the ionization equilibrium [Zn(C₂H₇O₇P₂)(H₂O)₄]⁺ ⇌ H⁺ + [Zn(C₂H₆O₇P₂)(H₂O)₄] in aqueous media (ligand, in any protonation state: 1-hydroxyethane-1,1-diphosphonate) was studied in r²SCAN-D4/SMD//B3LYP-D4 with 12 explicit outer waters (remark: the same calculation in ωB97M-V/SMD missed its lab check; the method's mean absolute error on like measurements is 2.6 log units), where its acidity constant pK_a at 25 °C equals -0.3.

the ionization equilibrium [Hg(HSO₄)(H₂O)₅]⁺ ⇌ H⁺ + [Hg(SO₄)(H₂O)₅] in aqueous media (ligand, in any protonation state: sulfate) was studied in PBE0-D3(BJ)/SMD//B3LYP-D4 with no outer waters and a literature proton hydration energy (remark: the same calculation in ωB97M-V/SMD missed its lab check; the method's mean absolute error on like measurements is 4.1 log units), where its acidity constant pK_a at 25 °C equals -0.8.

the aqueous hydrolysis step [Ta(C₄H₃O₆)(OH)₃]⁻ + H₂O → [Ta(C₄H₃O₆)(OH)₄]²⁻ + H⁺ (ligand, in any protonation state: L-tartrate) was studied in ωB97M-V/SMD//B3LYP-D4 with 12 explicit outer waters plus a DLPNO-CCSD(T) correction found without them (remark: the same calculation in ωB97M-V/SMD missed its lab check; the method's mean absolute error on like measurements is 1.9 log units), where its acidity constant pK_a at 25 °C equals 9.1.

[Ce(C₄H₅O₆)(H₂O)₆]²⁺(aq) ⇌ [Ce(C₄H₄O₆)(H₂O)₆]⁺(aq) + H⁺(aq) (ligand, in any protonation state: L-tartrate) was studied in LC-ωPBE-D3(BJ)/SMD//B3LYP-D4 with no outer waters and a literature proton hydration energy (remark: the same calculation in ωB97M-V/SMD missed its lab check; the method's mean absolute error on like measurements is 4.1 log units), where its acidity constant pK_a at 25 °C equals 2.0.

the reaction [Ba(C₆H₄O₂)(H₂O)₆] + H₂O ⇌ [Ba(C₆H₄O₂)(OH)(H₂O)₆]⁻ + H⁺ in aqueous solution (ligand, in any protonation state: catecholate) was studied in ωB97M-V/SMD//B3LYP-D4 with no outer waters and a literature proton hydration energy (remark: this method missed its lab check; the method's mean absolute error on like measurements is 4.1 log units), where its acidity constant pK_a at 25 °C equals 16.4 and its standard Gibbs energy of reaction (ΔrG°) at 25 °C equals 93.6 kJ/mol.

Within ωB97M-V/C-PCM//B3LYP-D4 with no outer waters and a literature proton hydration energy, the aqueous equilibrium [Sn(C2H6O7P2)(H2O)3] ⇌ [Sn(C2H6O7P2)(OH)(H2O)]⁻ + H2O + H⁺ (ligand, in any protonation state: 1-hydroxyethane-1,1-diphosphonate) (remark: the same calculation in ωB97M-V/SMD missed its lab check) is found to have an acidity constant pK_a at 25 °C of -0.8.

Within LC-ωPBE-D3(BJ)/SMD//B3LYP-D4 with no outer waters and a literature proton hydration energy, the ionization equilibrium [Co(C₂H₆O₇P₂)(H₂O)₄]⁺ ⇌ H⁺ + [Co(C₂H₅O₇P₂)(H₂O)₃] + H₂O in aqueous media (ligand, in any protonation state: 1-hydroxyethane-1,1-diphosphonate) (remark: the same calculation in ωB97M-V/SMD missed its lab check; the method's mean absolute error on like measurements is 4.1 log units; a ligand is largely a radical, so the oxidation state is only formal) is found to have an acidity constant pK_a at 25 °C of -2.2.

the solution-phase equilibrium [LaF₄(H₂O)₃]⁻ ⇄ [LaF₄(OH)(H₂O)₂]²⁻ + H⁺ (solvent: water) was studied in r²SCAN-D4/SMD//B3LYP-D4 with 12 explicit outer waters (remark: the same calculation in ωB97M-V/SMD missed its lab check; the method's mean absolute error on like measurements is 2.6 log units), where its acidity constant pK_a at 25 °C equals 14.2.

Within r²SCAN-D4/SMD//B3LYP-D4 with no outer waters and a literature proton hydration energy, the acid ionization of [MoO₂(C₂H₃O₂)(C₂H₄O₂)(OH)(H₂O)] to [MoO₃(C₂H₃O₂)(C₂H₄O₂)]⁻ and H⁺ with loss of H₂O in aqueous solution (ligand, in any protonation state: acetate) (remark: the same calculation in ωB97M-V/SMD missed its lab check; the method's mean absolute error on like measurements is 4.0 log units) is found to have an acidity constant pK_a at 25 °C of -2.8.

the aqueous equilibrium [Cr(C4H5O6)(H2O)4]²⁺ ⇌ [Cr(C4H4O6)(H2O)4]⁺ + H⁺ (ligand, in any protonation state: L-tartrate) was studied in PBE0-D3(BJ)/SMD//B3LYP-D4 with 12 explicit outer waters (remark: the same calculation in ωB97M-V/SMD missed its lab check; the method's mean absolute error on like measurements is 2.2 log units), where its acidity constant pK_a at 25 °C equals 0.0.

Within ωB97M-V/SMD//B3LYP-D4 with no outer waters and a literature proton hydration energy, the acid ionization of [Ba(C₂O₄)(H₂O)₈] to [Ba(C₂O₄)(OH)(H₂O)₆]⁻ and H⁺ with loss of H₂O in aqueous solution (ligand, in any protonation state: oxalate) (remark: this method missed its lab check; the method's mean absolute error on like measurements is 4.1 log units) is found to have an acidity constant pK_a at 25 °C of 16.0 and a standard Gibbs energy of reaction (ΔrG°) at 25 °C of 91.5 kJ/mol.

Within ωB97M-V/C-PCM//B3LYP-D4 with no outer waters and a literature proton hydration energy, the ionization equilibrium [Ru(C₂H₃O₂)₂(H₂O)₄]⁺ ⇌ H⁺ + [Ru(C₂H₃O₂)₂(OH)(H₂O)₃] in aqueous media (ligand, in any protonation state: acetate) (remark: the same calculation in ωB97M-V/SMD missed its lab check) is found to have an acidity constant pK_a at 25 °C of -2.6.

the formation of the [As(H₂SiO₄)(OH)₂]⁻ anion by H⁺ release from aqueous [As(H₃SiO₄)(OH)₂] (ligand, in any protonation state: silicate) was studied in DLPNO-CCSD(T)/CBS//B3LYP-D4 plus ωB97M-V/SMD solvation with no outer waters and a literature proton hydration energy (remark: the same calculation in ωB97M-V/SMD missed its lab check; the method's mean absolute error on like measurements is 4.4 log units), where its acidity constant pK_a at 25 °C equals 12.7.

the aqueous equilibrium [WOCl(OH)2(H2O)2] ⇌ [WOCl(OH)3(H2O)]⁻ + H⁺ was studied in ωB97M-V/SMD//B3LYP-D4 with 12 explicit outer waters (remark: this method missed its lab check; the method's mean absolute error on like measurements is 1.6 log units), where its acidity constant pK_a at 25 °C equals 3.7 and its standard Gibbs energy of reaction (ΔrG°) at 25 °C equals 20.9 kJ/mol.

the formation of the [Mg(C₂O₄)(OH)(H₂O)₃]⁻ anion by H⁺ release from aqueous [Mg(C₂O₄)(H₂O)₄] (ligand, in any protonation state: oxalate) was studied in PBE0-D3(BJ)/SMD//B3LYP-D4 with 12 explicit outer waters (remark: the same calculation in ωB97M-V/SMD missed its lab check; the method's mean absolute error on like measurements is 2.2 log units), where its acidity constant pK_a at 25 °C equals 10.0.

the aqueous equilibrium [TaOF2(OH)2(H2O)]⁻ ⇌ [TaOF2(OH)3]²⁻ + H⁺ was studied in LC-ωPBE-D3(BJ)/SMD//B3LYP-D4 with no outer waters and a literature proton hydration energy (remark: the same calculation in ωB97M-V/SMD missed its lab check; the method's mean absolute error on like measurements is 4.1 log units), where its acidity constant pK_a at 25 °C equals 12.4.

the ionization equilibrium [Mn(CH₂N₅)(H₂O)₅]⁺ ⇌ H⁺ + [Mn(CH₂N₅)(OH)(H₂O)₄] in aqueous media (ligand, in any protonation state: 5-aminotetrazolate) was studied in r²SCAN-D4/SMD//B3LYP-D4 with 12 explicit outer waters (remark: the same calculation in ωB97M-V/SMD missed its lab check; the method's mean absolute error on like measurements is 2.6 log units), where its acidity constant pK_a at 25 °C equals 7.0.

Within ωB97M-V/SMD//B3LYP-D4 with no outer waters and a literature proton hydration energy, the formation of the [Fe(C₆H₅O₇)(H₂O)₃]⁻ anion by H⁺ release from aqueous [Fe(C₆H₆O₇)(H₂O)₃] (ligand, in any protonation state: citrate) (remark: this method missed its lab check; the method's mean absolute error on like measurements is 4.1 log units) is found to have an acidity constant pK_a at 25 °C of 2.7 and a standard Gibbs energy of reaction (ΔrG°) at 25 °C of 15.4 kJ/mol.

Within LC-ωPBE-D3(BJ)/SMD//B3LYP-D4 with no outer waters and a literature proton hydration energy, [ScCl(H₂O)₅]²⁺(aq) ⇌ [ScCl(OH)(H₂O)₄]⁺(aq) + H⁺(aq) (remark: the same calculation in ωB97M-V/SMD missed its lab check; the method's mean absolute error on like measurements is 4.1 log units) is found to have an acidity constant pK_a at 25 °C of 1.9.

Within ωB97M-V/SMD//B3LYP-D4 with 12 explicit outer waters, the aqueous equilibrium [Ta(C2H3O2)(OH)5]⁻ ⇌ [TaO(C2H3O2)(OH)4]²⁻ + H⁺ (ligand, in any protonation state: acetate) (remark: this method missed its lab check; the method's mean absolute error on like measurements is 1.6 log units) is found to have an acidity constant pK_a at 25 °C of 8.6 and a standard Gibbs energy of reaction (ΔrG°) at 25 °C of 48.8 kJ/mol.

Within ωB97M-V/SMD//B3LYP-D4 with 12 explicit outer waters, the aqueous equilibrium [Ba(C6H5O2)(H2O)8]⁺ ⇌ [Ba(C6H4O2)(H2O)6] + 2 H2O + H⁺ (ligand, in any protonation state: catecholate) (remark: this method missed its lab check; the method's mean absolute error on like measurements is 1.6 log units) is found to have an acidity constant pK_a at 25 °C of 12.3 and a standard Gibbs energy of reaction (ΔrG°) at 25 °C of 70.0 kJ/mol.

the solution-phase equilibrium [Mg(C₂H₅O₇P₂)(H₂O)₄]⁻ ⇄ [Mg(C₂H₄O₇P₂)(H₂O)₄]²⁻ + H⁺ (solvent: water) (ligand, in any protonation state: 1-hydroxyethane-1,1-diphosphonate) was studied in LC-ωPBE-D3(BJ)/SMD//B3LYP-D4 with no outer waters and a literature proton hydration energy (remark: the same calculation in ωB97M-V/SMD missed its lab check; the method's mean absolute error on like measurements is 4.1 log units), where its acidity constant pK_a at 25 °C equals 12.0.

Within PBE0-D3(BJ)/SMD//B3LYP-D4 with 12 explicit outer waters, the reaction [Ca(C₄H₄O₆)(H₂O)₅] + H₂O ⇌ [Ca(C₄H₄O₆)(OH)(H₂O)₅]⁻ + H⁺ in aqueous solution (ligand, in any protonation state: L-tartrate) (remark: the same calculation in ωB97M-V/SMD missed its lab check; the method's mean absolute error on like measurements is 2.2 log units) is found to have an acidity constant pK_a at 25 °C of 11.3.

[Pt(C₂H₇NO)(H₂O)₂]²⁺(aq) ⇌ [Pt(C₂H₆NO)(H₂O)₂]⁺(aq) + H⁺(aq) (ligand, in any protonation state: ethanolamine) was studied in PBE0-D3(BJ)/SMD//B3LYP-D4 with no outer waters and a literature proton hydration energy (remark: the same calculation in ωB97M-V/SMD missed its lab check; the method's mean absolute error on like measurements is 4.1 log units), where its acidity constant pK_a at 25 °C equals 0.0.

the solution-phase equilibrium [CeF₂(H₂O)₇]²⁺ ⇌ [CeF₂(OH)(H₂O)₅]⁺ + H⁺ + H₂O (solvent: water) was studied in ωB97M-V/C-PCM//B3LYP-D4 with no outer waters and a literature proton hydration energy (remark: the same calculation in ωB97M-V/SMD missed its lab check), where its acidity constant pK_a at 25 °C equals -7.5.

the aqueous equilibrium [Bi(SO4)(H2O)6]⁺ ⇌ [Bi(SO4)(OH)(H2O)5] + H⁺ (ligand, in any protonation state: sulfate) was studied in DLPNO-CCSD(T)/CBS//B3LYP-D4 plus ωB97M-V/SMD solvation with no outer waters and a literature proton hydration energy (remark: the same calculation in ωB97M-V/SMD missed its lab check; the method's mean absolute error on like measurements is 4.4 log units), where its acidity constant pK_a at 25 °C equals 1.5.

[BaF(H₂O)₇]⁺(aq) ⇌ [BaF(OH)(H₂O)₄](aq) + 2 H₂O + H⁺(aq) was studied in PBE0-D3(BJ)/SMD//B3LYP-D4 with 12 explicit outer waters (remark: the same calculation in ωB97M-V/SMD missed its lab check; the method's mean absolute error on like measurements is 2.2 log units), where its acidity constant pK_a at 25 °C equals 13.6.

Within PBE0-D3(BJ)/SMD//B3LYP-D4 with no outer waters and a literature proton hydration energy, the aqueous equilibrium [RhCl(H2O)5]²⁺ ⇌ [RhCl(OH)(H2O)4]⁺ + H⁺ (remark: the same calculation in ωB97M-V/SMD missed its lab check; the method's mean absolute error on like measurements is 4.1 log units) is found to have an acidity constant pK_a at 25 °C of -0.2.